{"compound": "tetragonal SnRh8", "space_group": "I4/mmm, No. 139", "system": "(110) surface, film thickness 11.5 Å", "method": "r2SCAN+SOC", "work function φ [eV]": 4.92}
{"compound": "trigonal Ca2BaBr6", "space_group": "P-31m, No. 162", "system": "(11-20) surface, film thickness 14.7 Å", "method": "hybrid DFT (HSE06)", "electron affinity (EA) [eV]": 2.27}
{"compound": "monoclinic Ge7S2SeTe4", "space_group": "Cm, No. 8", "method": "hybrid DFT (HSE06)", "calculated largest spacing between adjacent energy levels near the Fermi level [eV]": 0.339, "calculated highest occupied to lowest unoccupied eigenvalue gap [eV]": 0.339}
{"compound": "orthorhombic Si3Ge2C", "space_group": "Cmc21, No. 36", "method": "GFN1-xTB (tight binding)", "calculated energy gap [eV]": 0.96}
{"compound": "orthorhombic BiIn4Ag2SbTe4", "space_group": "C222, No. 21", "method": "DFT (LDA)", "remark": "doubtful: it includes the strain energy of another functional's geometry", "E_form [eV atom⁻¹]": -0.11}
{"compound": "tetragonal PtTi2", "space_group": "I4/mmm, No. 139", "system": "point defect Co_Pt, 1 out of 9", "method": "hybrid DFT (HSE06)", "DOS within ~0.4 eV of EF [states/eV per atom]": 0.461}
{"compound": "ZrPbO4", "space_group": "I41md", "system": "(100) surface, 10.4 Å film", "method": "DFT (PBEsol)", "surface energy γ [J/m²]": 0.94}
{"compound": "rhombohedral Fe8TiSc3", "space_group": "R3m, No. 160", "system": "neutral point defect V_Sc (next to 12 Fe, 1 Sc and 3 Ti), 36-atom cell, chemical potentials of the pure elements", "method": "DFT (r2SCAN)", "remark": "doubtful", "defect formation enthalpy ΔHf [eV]": 4.45}
{"compound": "monoclinic Mo2Hf2C3", "space_group": "C2/m, No. 12", "system": "(001) surface, film thickness 10.4 Å", "method": "PBEsol+DMFT", "maximum long-time d-shell magnetic moment in the paramagnetic phase [Bohr magnetons]": 0.253, "largest instantaneous d-shell magnetic moment [Bohr magnetons]": 1.764, "QP mass enhancement": 1.127}
{"compound": "monoclinic Ag2SO3", "space_group": "P21/c, No. 14", "system": "(001) surface, film thickness 14.1 Å", "method": "WC", "IP [eV]": 5.92}
{"compound": "CaZn4Ge3", "space_group": "P4/mmm", "system": "neutral Ca vacancy, 32-atom cell", "method": "DFT (r2SCAN)", "DOS within ~0.4 eV of EF [states/eV per atom]": 0.199}
{"compound": "Ti2RuPt5", "space_group": "Pbam", "method": "hybrid DFT (HSE06)", "DOS within ~0.4 eV of EF [states/eV per atom]": 0.408}
{"compound": "tetragonal Al2InNi3", "space_group": "P4/mmm, No. 123", "system": "(101) surface, film thickness 11.1 Å", "method": "GAM", "DOS within ~0.2 eV of EF [states/eV per atom]": 0.497}
{"compound": "hexagonal GaPdLa", "space_group": "P-6m2, No. 187", "system": "neutral point defect V_La, 36-atom cell, chemical potentials of the pure elements", "method": "hybrid DFT (HSE06)", "remark": "doubtful: it includes the strain energy of another functional's geometry", "defect formation enthalpy ΔHf [eV]": 3.98}
{"compound": "hexagonal ZnCuY", "space_group": "P-62m, No. 189", "system": "(10-10) surface, film thickness 6.1 Å", "method": "PET-MAD-S 1.6 (machine-learned potential)", "surface energy γ [J/m²]": 1.55}
{"compound": "tetragonal ZnAu2Sc2Mg3", "space_group": "P-4m2, No. 115", "system": "neutral point defect Zn_Au (14-fold site), 32-atom cell, chemical potentials of the pure elements", "method": "vdW-DF2", "remark": "doubtful: it includes the strain energy of another functional's geometry", "defect formation enthalpy ΔHf [eV]": 0.99}
{"compound": "tetragonal NiCaPN", "space_group": "P4/nmm, No. 129", "method": "PET-OMat-S (machine-learned potential)", "Hill shear modulus [GPa]": 68.11, "aggregate Young's modulus Y (VRH) [GPa]": 172.5, "C11 [GPa]": 210.7, "C12 [GPa]": 82.80, "C13 [GPa]": 64.09, "C33 [GPa]": 267.1}
{"compound": "C14 Laves phase Re2Lu", "system": "(10-10) surface, film thickness 13.8 Å", "method": "DFT (PBEsol)", "DOS within ~0.2 eV of EF [states/eV per atom]": 0.759}
{"compound": "Ca5Bi3O12", "space_group": "P-62m", "system": "neutral Bi interstitial, 40-atom cell", "method": "r2SCAN+D3(BJ)+SOC", "DOS within ~0.4 eV of EF [states/eV per atom]": 0.149}
{"compound": "Ca2Rh2Sb", "space_group": "C2/c", "system": "(100) surface, 14.4 Å film", "method": "r2SCAN+SOC", "remark": "doubtful: it includes the strain energy of another functional's geometry", "surface energy γ [J/m²]": 1.19}
{"compound": "Sr2SbBr", "space_group": "R-3m", "system": "(11-20) surface, 4.7 Å film", "method": "DFT (r2SCAN)", "electron affinity (EA) [eV]": 2.36}
{"compound": "V3Rh5", "space_group": "Amm2", "system": "neutral Rh vacancy (site 2 of 3), 32-atom cell, Rh-rich", "method": "DFT (PBEsol)", "defect formation enthalpy ΔHf [eV]": 2.82}
{"compound": "ZnAl2Te4", "space_group": "P-42m", "system": "Ga substituting for Al, 1 in 8", "method": "hybrid DFT (HSE06)", "substitution energy E_sub [eV]": 0.38}
{"compound": "tetragonal CaB2C2", "space_group": "I4/mcm, No. 140", "system": "(100) surface, film thickness 5.3 Å", "method": "DFT (LDA)", "IP [eV]": 5.02}
{"compound": "monoclinic Zn2HgMgTeSe3", "space_group": "Cm, No. 8", "method": "DFT (r2SCAN)", "harmonic mean of the directional hole effective masses [m_0]": 0.282, "excess enthalpy over a mechanical mixture of I-42m MgHgZn2Se4 and I-42m MgHgZn2Te4 [meV/atom]": 10.14}
{"compound": "orthorhombic Ag5Pt3", "space_group": "Cmmm, No. 65", "method": "DFT (r2SCAN)", "bulk modulus B [GPa]": 151}
{"compound": "CaSnTeO6", "space_group": "P312", "system": "(11-20) surface, 10.6 Å film", "method": "hybrid DFT (HSE06)", "surface energy γ [J/m²]": 1.39}
{"compound": "MgAg2TiSe4", "space_group": "I-4", "system": "(100) surface, 8.9 Å film", "method": "hybrid DFT (HSE06)", "calculated minimum direct band gap [eV]": 2.026}
{"compound": "hexagonal ordered PdIn0.5Ga0.5", "space_group": "P63/mmc, No. 194", "system": "(10-10) surface, film thickness 10.8 Å", "method": "DFT (PBEsol)", "surface energy γ [J/m²]": 1.71}
{"compound": "Ba5SrSO5", "space_group": "Cm", "method": "hybrid DFT (HSE06)", "calculated energy gap [eV]": 3.77}
{"compound": "orthorhombic Al3GaP2Sb2", "space_group": "Amm2, No. 38", "method": "r2SCAN+rVV10", "calculated largest spacing between adjacent energy levels near the Fermi level [eV]": 0.758, "calculated highest occupied to lowest unoccupied eigenvalue gap [eV]": 0.758}
{"compound": "TiWRh3Co3", "space_group": "P-4m2", "system": "neutral Co vacancy (next to 4 Co, 4 Rh and 4 W), 32-atom cell", "method": "hybrid DFT (HSE06)", "DOS within ~0.4 eV of EF [states/eV per atom]": 0.410}